Simulation summary

crystal & space group & theory & shear modulus μ [GPa] & modulus of elasticity [GPa] \\
\hline
chalcopyrite ZnGeP2 & #122 & r²SCAN+rVV10 & 55 & 137 \\